DFT results

tetragonal YHfIr₂ in P4/mmm
functional: WC
density of states N(E) averaged over approximately E_F ± 0.4 eV: 0.660 states/eV per atom

tetragonal ordered Rb₀.₅K₀.₅AgSe in P4mm
functional: PET-MAD-S 1.6 (machine-learned potential)
remark: without LO-TO splitting
highest optical phonon frequency at Γ: 136 cm-1